First-principles data

Within DFT-PBEsol, BeHgZn2Te4 (C2) ((001) biaxial strain, ε = +1.6%) is found to have a hole effective mass (harmonic mean over directions) of 0.167 m_0, an energy relative to the unstrained structure of 4.030 meV/atom and a mean in-plane normal stress in the tension-positive convention of 1.472 GPa.
Within AM05, PbHfO3 (Pnma) (remark: doubtful: it includes the strain energy of another functional's geometry) is found to have a heat of formation of -2.48 eV per atom.
Within MACE-MPA-0 (machine-learned potential), Ru2CoPdSi8 (R-3m) is found to have a cell volume per atom of 14.9 Å³/atom.
Within DFT-PBE, KLaCrO4 (Cmmm) (Amm2-ordered, unlike-pair fraction 67%) is found to have a heat of formation of -2.37 eV per atom.
Within DFT (LDA), W2CSi (R-3m) is found to have a N(E) within ~0.2 eV of E_F of 0.610 states/eV per atom and a mean magnitude of the group velocity on the Fermi surface of 5.233 10⁵ m/s.
Ni3Al (Fm-3m) (P = 12 GPa) was studied in MACE-MPA-0 (machine-learned potential), where its lowest ω_opt(Γ) (< 0 if imaginary) equals 207.9 cm-1.
Within PBE+D3(BJ), InNbP2Cl2 (P2/m) (remark: doubtful) is found to have a N(E) within ~0.2 eV of E_F of 0.535 states/eV per atom.
Ba3GeSe4 (Pm-3m) was studied in DFT-PBEsol (remark: without LO-TO splitting), where its highest optical phonon frequency at Γ equals 148 cm-1.
Within EAM (force field), CuCo2Ni (P-6m2) is found to have a bulk modulus of 158 GPa.
NaLaHf2O6 (I-42m) was studied in DFT-PBEsol (remark: doubtful), where its electron effective mass m* equals 1.24 m_0.
Within optB88-vdW, TaTiN2 (Imm2) (remark: without LO-TO splitting) is found to have a highest optical phonon frequency at Γ of 595 cm-1.
ZrSnCl8 (P2) was studied in PET-OMAD-S+D3(BJ) (machine-learned potential) (remark: without LO-TO splitting), where its highest optical phonon frequency at Γ equals 398 cm-1.
Within GFN1-xTB (tight binding), 2H-Ge (-1.5% [11-20] uniaxial strain) is found to have a calculated band gap E_g of 0.00 eV.
RuFe (Cmmm) was studied in DFT-PBEsol, where its N(E) within ~0.2 eV of E_F equals 1.279 states/eV per atom, its mean magnitude of the group velocity on the Fermi surface equals 3.576 10⁵ m/s, its near-E_F spin polarization equals 6.72 % and its largest atomic spin magnetic moment equals 2.747 μ_B.
MgSe (P6_3mc) was studied in DFT-r2SCAN, where its hole effective mass (harmonic mean over directions) equals 0.631 m_0.
Within DFT (LDA), Si3C2Ge (P3m1) (remark: doubtful: it includes the strain energy of another functional's geometry) is found to have a heat of formation of 0.05 eV per atom.